{"formula": "MgWB4", "sg": "Immm, no. 71", "xc": "r²SCAN", "width of the hyperbolic energy window [eV]": 0.00, "chroma C*": 7, "perceptual lightness L*": 73, "color coordinate a*": 3, "b* component in CIE L*a*b* color space": 7, "minimum plasma frequency over polarization directions [eV]": 3.22}
{"formula": "CaMgPb2", "sg": "P4/mmm", "xc": "r²SCAN", "width of the hyperbolic energy window [eV]": 0.00, "chroma C*": 9, "perceptual lightness L*": 86, "color coordinate a*": 4, "b* component in CIE L*a*b* color space": 9, "minimum plasma frequency over polarization directions [eV]": 6.29}
{"formula": "Na9Li16Lu6Ir5", "sg": "P4/mmm, no. 123", "xc": "r²SCAN", "width of the hyperbolic energy window [eV]": 0.00, "chroma C*": 13, "perceptual lightness L*": 92, "color coordinate a*": -2, "b* component in CIE L*a*b* color space": 13, "minimum plasma frequency over polarization directions [eV]": 2.93}
{"formula": "SrNiCuSi", "sg": "R3m, no. 160", "xc": "r²SCAN", "width of the hyperbolic energy window [eV]": 0.66, "chroma C*": 11, "perceptual lightness L*": 75, "color coordinate a*": 10, "b* component in CIE L*a*b* color space": 4, "minimum plasma frequency over polarization directions [eV]": 1.46}
{"formula": "Ti2Pd2In", "sg": "P4/mbm, no. 127", "xc": "r²SCAN", "width of the hyperbolic energy window [eV]": 0.00, "chroma C*": 5, "perceptual lightness L*": 81, "color coordinate a*": 0.00, "b* component in CIE L*a*b* color space": 5, "minimum plasma frequency over polarization directions [eV]": 2.63}
{"formula": "Ta2SiCS4", "sg": "P-3m1", "xc": "r2SCAN+rVV10", "width of the hyperbolic energy window [eV]": 0.00, "chroma C*": 6, "perceptual lightness L*": 64, "color coordinate a*": -4, "b* component in CIE L*a*b* color space": 4, "flat-surface absorptance averaged over the solar spectrum [%]": 68}
{"formula": "ThBi2Te", "sg": "Cmcm, no. 63", "xc": "r²SCAN", "width of the hyperbolic energy window [eV]": 1.06, "chroma C*": 8, "perceptual lightness L*": 77, "color coordinate a*": 3, "b* component in CIE L*a*b* color space": 8, "minimum plasma frequency over polarization directions [eV]": 0.49}
{"formula": "Mg6Ta2CdC", "sg": "P-3m1, no. 164", "xc": "r²SCAN", "width of the hyperbolic energy window [eV]": 0.00, "chroma C*": 4, "perceptual lightness L*": 91, "color coordinate a*": 0.00, "b* component in CIE L*a*b* color space": 4, "minimum plasma frequency over polarization directions [eV]": 4.08}
{"formula": "LiAgAu2", "sg": "P4/mmm, no. 123", "xc": "r²SCAN", "width of the hyperbolic energy window [eV]": 0.00, "chroma C*": 20, "perceptual lightness L*": 89, "color coordinate a*": 3, "b* component in CIE L*a*b* color space": 20, "minimum plasma frequency over polarization directions [eV]": 6.96}
{"formula": "TiMo2", "sg": "I4/mmm, no. 139", "xc": "r2SCAN+D4", "width of the hyperbolic energy window [eV]": 0.00, "chroma C*": 1, "perceptual lightness L*": 82, "color coordinate a*": 1, "b* component in CIE L*a*b* color space": -1, "minimum plasma frequency over polarization directions [eV]": 4.45}
{"formula": "CaAl3Ge", "sg": "I4mm, no. 107", "xc": "r²SCAN", "width of the hyperbolic energy window [eV]": 0.00, "chroma C*": 4, "perceptual lightness L*": 81, "color coordinate a*": -4, "b* component in CIE L*a*b* color space": 3, "minimum plasma frequency over polarization directions [eV]": 3.83}
{"formula": "SrCuGa", "sg": "P63/mmc, no. 194", "xc": "r²SCAN", "width of the hyperbolic energy window [eV]": 0.00, "chroma C*": 5, "perceptual lightness L*": 85, "color coordinate a*": -1, "b* component in CIE L*a*b* color space": 5, "minimum plasma frequency over polarization directions [eV]": 4.58}